First-principles data

melt-quenched amorphous Zr0.5Bi0.29Hf0.12Te0.09O1.86 / r2SCAN+rVV10 (remark: a learned potential made the glass) / density 6.836 g/cm³ / Young's modulus 87.9 GPa / mean coordination of the cations 5.82 / mean bond length 2.156 Å / formation energy -2.83 eV/atom
melt-quenched amorphous Se-Te-Ag (40 at.% Te and 10 at.% Ag, balance Se) / r2SCAN with HSE06's shift (remark: a learned potential made the glass) / refractive index at 1550 nm 4.272
melt-quenched amorphous Se0.57Si0.37As0.06 / r2SCAN with HSE06's shift (remark: a learned potential made the glass) / refractive index at 1550 nm 2.254
melt-quenched amorphous S0.57Si0.25Ag0.18 / r2SCAN+rVV10 (remark: a learned potential made the glass) / density 3.337 g/cm³ / Young's modulus 31.9 GPa / mean coordination 3.35 / mean bond length 2.353 Å / formation energy -0.483 eV/atom
melt-quenched amorphous boron-carbon-hydrogen (45 at.% B, 35 at.% C and 20 at.% H, 2.203 g/cc) / r2SCAN with HSE06's shift (remark: a learned potential made the glass; this method failed a lab check: refractive index) / refractive index at 633 nm 2.905
melt-quenched amorphous Sb0.6S0.21Te0.19 / r2SCAN with HSE06's shift (remark: a learned potential made the glass) / refractive index at 1550 nm 4.961
amorphous B36C24Si22N18 at 2.424 g/cm³ / r2SCAN+rVV10 (remark: a learned potential made the glass) / Young's modulus 221 GPa / mean bond length 1.732 Å / formation energy -0.174 eV/atom / pressure -3.0 GPa
melt-quenched amorphous boron-carbon-nitrogen-hydrogen (20 at.% B, 12 at.% C, 18 at.% N and 50 at.% H, 2.376 g/cc) / r2SCAN with HSE06's shift (remark: a learned potential made the glass; this method failed a lab check: refractive index) / refractive index at 633 nm 2.109
amorphous Bi50Ti43Nb7 oxide / r2SCAN+rVV10 (remark: a learned potential made the glass) / density 6.729 g/cm³ / Young's modulus 78.6 GPa / mean coordination of the cations 5.59 / mean bond length 2.135 Å / formation energy -2.40 eV/atom
melt-quenched amorphous boron-carbon-nitrogen-hydrogen (48 at.% B, 8 at.% C, 39 at.% N and 5 at.% H, 3.013 g/cc) / r2SCAN+rVV10 (remark: a learned potential made the glass) / Young's modulus 525 GPa / mean coordination 3.81 / mean bond length 1.559 Å / formation energy -0.633 eV/atom / pressure 12 GPa
amorphous Si55Al45 oxide / r2SCAN (remark: a learned potential made the glass) / static dielectric constant 5.34
melt-quenched amorphous Te0.55Se0.28Ge0.11Si0.06 / r2SCAN with HSE06's shift (remark: a learned potential made the glass; this method failed a lab check: Tauc gap, between like materials) / calculated Tauc gap 0.738 eV
melt-quenched amorphous Ti0.39Hf0.31Zr0.19Nb0.11O2.06 / r2SCAN (remark: a learned potential made the glass) / static dielectric constant 22.2
a-Ti-Zr (40 at.% Zr, balance Ti) / r2SCAN (remark: a learned potential made the glass) / density 5.493 g/cm³ / mean coordination 12.0 / mean bond length 3.016 Å / formation energy 0.140 eV/atom
melt-quenched amorphous Ga0.52Si0.28Ge0.2O1.74 / r2SCAN+rVV10 (remark: a learned potential made the glass) / density 4.024 g/cm³ / Young's modulus 80.1 GPa / mean coordination of the cations 4.35 / mean bond length 1.802 Å / formation energy -2.19 eV/atom
melt-quenched amorphous Ta0.55Hf0.45O2.27 / r2SCAN+rVV10 (remark: a learned potential made the glass) / density 8.317 g/cm³ / Young's modulus 113 GPa / mean coordination of the cations 5.96 / mean bond length 2.026 Å / formation energy -3.32 eV/atom